Simulation summary

A N(O)-Ca(Al) pair in corundum (alumina) was studied in r2SCAN (remark: Ca_Al–N_O(+4) can rearrange into a lower defect; Ca_Al–N_O(+4) may not be converged; the host may rearrange around Ca_Al–N_O(+4)), where its pair binding energy for (Ca(Al)-N(O)) (q = +4) from Ca(Al) (q = +1) + N(O) (q = +3) (positive = bound) equals 1.74 eV.

The Ni(Mg) defect in magnesium cadmium telluride MgCd2Te3 in Cc, #9 was studied in r²SCAN+rVV10 with HSE06 band edges, where its zero-phonon transition energy for hole capture by the q = -1 defect equals 1.46 eV, its lattice relaxation energy for hole capture by the -1 charge state equals 0.16 eV, its ⟨ħω⟩ (h⁺ capture, initial q = -1) equals 15 meV, its S (Huang–Rhys, lower bound) for h⁺ capture at q = -1 equals 10.5, its classical hole capture barrier (q = -1) equals 2.57 eV and its vertical emission energy for radiative hole capture by the -1 state equals 1.29 eV.

A Sb(Ge)-Sb(Ge) pair in diamond-cubic germanium in Fd-3m, #227 was studied in r2SCAN, where its (2+/0) charge transition level above the VBM equals 0.47 eV.

The neutral Vac(O) defect in calcium hexaaluminate (CaAl12O19) in P63/mmc, #194 (O-rich environment, lattice site 6h, frac. coords 0.82 0.64 0.25) was studied in r2SCAN, where its E_form equals 6.83 eV.

Within r2SCAN, the (101) surface of LuZn2 in Imma (ending in 2 Zn over Lu) is found to have an E_surf of 1.62 J m⁻².

Within r2SCAN, a (100) slab of yttrium cobalt boride YCo4B4 in P42/nmc, #137 (B termination above half a layer of Co and YCo2B2) is found to have a work function of 4.43 eV.

Within r²SCAN with HSE06 band edges, the Mn(Zn) defect in strontium zinc nitride Sr2ZnN2 in I4/mmm, #139 is found to have a (+/0) charge transition level above the VBM of 0.64 eV, a donor ionization energy (+/0) of 1.03 eV, an acceptor ionization energy (0/-) of 1.38 eV and a (0/-) charge transition level below the CBM of 0.29 eV.

Within r²SCAN with HSE06 band edges, Fe vacancy in FeAl3 in P42/mnm (in the growth that favours it most) is found to have a formation energy at the VBM for charge state +2 of 2.34 eV, a formation energy at the VBM for charge state 0 of 1.95 eV, a formation energy at the VBM for charge state -1 of 2.30 eV, a formation energy at the VBM for charge state -2 of 3.14 eV, a formation energy at the VBM for charge state -3 of 4.16 eV and a formation energy at the VBM for charge state -4 of 5.17 eV.

Within r²SCAN+rVV10 with HSE06 band edges, the Vac(Se) defect in HgIn4As4Se in R3m, #160 (at the allowed chemical potentials that minimize its formation energy) (remark: further charges may be stable) is found to have a formation energy (EF = Eg/2) of 1.18 eV.

the monoclinic wolframite-type copper tungstate(110) surface in P2/c, #13 (O termination above O) was studied in r2SCAN, where its energy of the lowest unoccupied surface state below the CBM equals 0.26 eV and its mean in-plane tensile surface stress equals 3.0 N/m.

The Ni(i) defect in 2H-aluminum nitride was studied in DD-RSH-CAM, where its zero-phonon transition energy for hole capture by the q = +1 defect equals 3.31 eV, its lattice relaxation energy for hole capture by the +1 charge state equals 1.09 eV, its ⟨ħω⟩ (h⁺ capture, initial q = +1) equals 79 meV, its S (Huang–Rhys, lower bound) for h⁺ capture at q = +1 equals 13.7, its classical hole capture barrier (q = +1) equals 1.14 eV and its vertical emission energy for radiative hole capture by the +1 state equals 2.23 eV.

A (-112) slab of magnesium zirconium nitride MgZr6N in P-1, #2 (3 Zr termination above MgN) was studied in r2SCAN, where its mean in-plane tensile surface stress equals 1.6 N/m.

Within r²SCAN+rVV10, the barium indium nitride Ba3InN in P-1, #2 is found to have a shortest Ba–N distance of 2.48 angstrom and a distance between nearest indium atoms of 2.90 angstrom.

Within HSE06, the (010) surface of MnAl2Se2S2 in C2 (ending in half a plane of Al over 2 Se, from the bulk band edges) is found to have a CBM depth below vacuum of 4.42 eV.

A (20-1) slab of tantalum platinum sulfide Ta2PtS6 in C2/m, #12 (S termination above 2 S) was studied in r²SCAN+rVV10, where its work function equals 5.69 eV.

In experiments on Zn2SnO4 (Fd-3m), the electron affinity is 4.33 eV. Within HSE06, the ordered inverse spinel zinc orthostannate(001) surface in P4122, #91 (half a layer of Zn termination above ZnSnO4, from the bulk band edges) is found to have a CBM depth below vacuum of 4.08 eV.